| crystal | space group | case | method | remark | result |
|---|---|---|---|---|---|
| osmium | No. 194 | Sn diffusion via vacancies, on the Os sublattice, in a pair with one Os vacancy | r2SCAN meta-GGA | - | Q_Bader(Sn), lowest-energy state 0.84 e; Sn magnetic moment in the lowest-energy configuration 0 μB; ΔV_rel (ground state) 1.0 Å3; shortest Sn-Os distance in the lowest-energy state 2.68 Å |
| interstitially incorporated Sn in amorphous Ta₃N₅ | - | q = +3, average of the lowest-energy sites of the cells | r2SCAN meta-GGA | a learned potential made the glass; charge or spin leaves the guest in some cells | q_Bader(Sn) 2.01 e; total spin magnetic moment 1 μB |